DFT results

ordered In<sub>0.5</sub>Ga<sub>0.5</sub>Bi (space group I-42d, No. 122) | r²SCAN+rVV10 | density 7.23 g/cm³ | energy above competing phases 6 meV/atom | cohesive energy 2.69 eV/atom | states at Fermi level 0.04 per eV per atom
GaAlTe2 (space group Cm), no spin | r²SCAN+rVV10 | density 4.66 g/cm³ | cohesive energy 3.37 eV/atom
KBaNiUO6 (space group P4/nmm) | r²SCAN | density 6.92 g/cm³ | energy above competing phases 56 meV/atom | cohesive energy 5.59 eV/atom
LiTiPd (space group P4/nmm) | BEEF-vdW | density 5.75 g/cm³ | states at Fermi level 0.52 per eV per atom